First-principles data

1. GaAs, complex formed by arsenic on the gallium site and a tin-on-gallium substitution, charge 0, spin 1/2, about Cs symmetry, nucleus: As with 3 Ga at 2.44 to 2.45 Å and 1 As at 2.51 Å, 2.51 Å from the atom with the most spin: DD-PBE0 on HSE06 geometries (remark: the isotropic part lacks core polarization) isotropic ⁷⁵As hyperfine coupling a 77.2 MHz, axial ⁷⁵As hyperfine coupling b (A∥ = a + 2b) 28.5 MHz